Simulation summary

FrTl₂Cl₃(100) surface in I4/mmm, 7.0 Å thick film by N12-SX → theoretical band gap 3.7 eV